ordered GaTe₀.₅Se₀.₅ (R3m, no. 160), free-standing 2D crystal, 3-layer stack by PBEsol+D3 → energy of cleavage 0.41 J/m2
Sb2Se2Te (R-3m), sheet, 1 layer by r2SCAN+D4 → energy of cleavage 0.27 J/m2
WSSe (R3m), sheet, 1 layer by DFT (LDA) → energy of cleavage 0.22 J/m2
Sb₂Se₃ (Pnma, no. 62), free-standing 2D crystal, 1-layer slab by PBE+D3(BJ) → energy of cleavage 0.55 J/m2
rhombohedral graphite (C), free-standing 2D crystal, 1-layer slab by vdW-DF-C09 → energy of cleavage 0.86 J/m2
tetragonal BiOCl (P4/nmm), sheet, 2 layers by PBE+D3(BJ) → energy of cleavage 0.44 J/m2
BiAgPCl (R3m, no. 160), free-standing 2D crystal, 1-layer slab by PBEsol+D3 → energy of cleavage 1.11 J/m2
As₂Te₃ (C2/m, no. 12), free-standing 2D crystal, 1-layer slab by PET-OMat-S+D3(BJ) (machine-learned potential) → energy of cleavage 0.55 J/m2
ordered WS₁.₅Se₀.₅ (Pm, no. 6), free-standing 2D crystal, 2-layer stack by rev-vdW-DF2 → energy of cleavage 0.38 J/m2
CuSnO2 (P4mm), sheet, 2 layers by PBE+D3 → energy of cleavage 0.46 J/m2
ZrLaBr₂ (R3m, no. 160), free-standing 2D crystal, 1-layer slab by PBE+D3(BJ) → energy of cleavage 0.33 J/m2
β-GaS, free-standing 2D crystal, 2-layer stack by PBE+D3(BJ) → energy of cleavage 0.29 J/m2
InTe (P6₃/mmc, no. 194), free-standing 2D crystal, 2-layer stack by r2SCAN+D3(BJ) → energy of cleavage 0.24 J/m2
BiSbSeTe₂ (R3m, no. 160), free-standing 2D crystal, 1-layer slab by PET-MAD-S 1.6+D3(BJ) (machine-learned potential) → energy of cleavage 0.35 J/m2
1T-TiSe₂ (P3̄m1, no. 164), free-standing 2D crystal, 5-layer stack by PBE+D3(BJ) → energy of cleavage 0.63 J/m2
Ge₄S₂SeTe (Pm, no. 6), free-standing 2D crystal, 1-layer slab by DFT (LDA) → energy of cleavage 0.57 J/m2
HfNI (R3̄m, no. 166), free-standing 2D crystal, 2-layer stack by PBE+D3(BJ) → energy of cleavage 0.36 J/m2
SnSb₂Te₄ (R3̄m, no. 166), free-standing 2D crystal, 1-layer slab by rev-vdW-DF2 → energy of cleavage 0.36 J/m2
CdSiSeTe₂ (R3m, no. 160), free-standing 2D crystal, 2-layer stack by optB88-vdW → energy of cleavage 0.37 J/m2
PtSnS₄ (C2/m, no. 12), free-standing 2D crystal, 3-layer stack by PBE+D3(BJ) → energy of cleavage 0.40 J/m2
BiSb₃Se₂Te₄ (Pm, no. 6), free-standing 2D crystal, 1-layer slab by PET-OMAD-S+D3(BJ) (machine-learned potential) → energy of cleavage 0.71 J/m2
o-SiP₂ (Pbam, no. 55), free-standing 2D crystal, 2-layer stack by r2SCAN+D3(BJ) → energy of cleavage 0.34 J/m2
ordered W₀.₅Mo₀.₅Te₂ (Pm, no. 6), free-standing 2D crystal, 2-layer stack by SCAN (remark: doubtful: it includes the strain energy of another functional's geometry) → energy of cleavage -0.05 J/m2
GaSe (P-6m2), sheet, 4 layers by PBE+D3(BJ) → energy of cleavage 0.30 J/m2
Ge2SSe (P21/m), sheet, 2 layers by rev-vdW-DF2 → energy of cleavage 0.53 J/m2
CuHFCl (R3m, no. 160), free-standing 2D crystal, 4-layer stack by r2SCAN+D3(BJ)-ATM → energy of cleavage 1.05 J/m2
SnSSe (P3m1, no. 156), free-standing 2D crystal, 3-layer stack by PBE+D3(BJ) → energy of cleavage 0.35 J/m2
Sn₂SSe₂Te (Pm, no. 6), free-standing 2D crystal, 1-layer slab by r2SCAN+D3(BJ) → energy of cleavage 0.28 J/m2
BP (P63/mmc), sheet, 1 layer by rev-vdW-DF2 → energy of cleavage 0.36 J/m2
TiSn2S3Se3 (R3), sheet, 3 layers by r2SCAN+D3(BJ) → energy of cleavage 0.32 J/m2
WMoS4 (Cm), sheet, 1 layer by PBE+D3(BJ) → energy of cleavage 0.54 J/m2
InScTe3 (Cm), sheet, 2 layers by PBE+D3(BJ) → energy of cleavage 0.46 J/m2